At the r2SCAN on r2SCAN+rVV10 geometries level, an F atom (bonded to N; one of 3 alike) of intact adsorbed NF3 on pristine RuAl (110) facet (adsorption density 1.00 nm⁻²) (remark: at best metastable, as a reacted form is lower) shows a Bader charge of F (ground state) of -0.31 e, a Bader charge of F (with the core hole, counting its charge) of 0.11 e, an adsorbate's gain of Bader electrons with the core hole (which overstates the charge transfer) of 0.79 and a range of the initial-state F 1s shifts over the like atoms (highest less lowest) of 0.31 eV.

At the DFT-LDA level, rutile-structured TiO₂ with Ti-site Si substitution (1 in 8 f.u.) (epitaxial (001) film, -2% misfit strain, C2/m phase, ideal rutile frame with a ≤ b) (remark: not checked against measurements) shows a lattice constant a of 4.416 Å, a lattice constant b of 4.416 Å, a lattice constant c of 2.935 Å, a volume per formula unit of 28.62 Å³ and a largest deviation of a cell angle from 90° of 0.1 degrees.

At the PBEsol (partly with r2SCAN force constants) + T-matrix and Boltzmann transport level, the point defect Alᵢ in cubic BP (charge state +3, free-carrier scattering neglected, defect concentration 1 × 10²⁰ cm⁻³) (remark: the same calculation in r2SCAN missed its lab check on dopants that give free carriers; from a small supercell, whose images affect the defect strongly) shows a mean phonon-defect scattering rate from the force-constant change alone (1.5 THz) of 0.019 ns⁻¹, a mean phonon-defect scattering rate from the force-constant change alone (2 THz) of 0.061 ns⁻¹, a mean phonon-defect scattering rate from the force-constant change alone (3 THz) of 0.34 ns⁻¹, a mean phonon-defect scattering rate from the force-constant change alone (4 THz) of 1.3 ns⁻¹, a mean phonon-defect scattering rate from the force-constant change alone (6 THz) of 14 ns⁻¹ and a mean phonon-defect scattering rate from the force-constant change alone (8 THz) of 76 ns⁻¹.

At the HSE06 (partly with r2SCAN force constants) + T-matrix and Boltzmann transport level, Se on O's site in bixbyite In2O3 (Ia-3) (neutral, 1e20 defects/cm³) (remark: the same calculation in r2SCAN missed its lab check) shows a lattice thermal conductivity at 300 K (free paths limited by boundaries to 20 nm) of 3.26 W/(m K), a lattice thermal conductivity at 300 K (free paths limited by boundaries to 100 nm) of 5.01 W/(m K) and a lattice thermal conductivity at 300 K (free paths limited by boundaries to 1000 nm) of 8.13 W/(m K).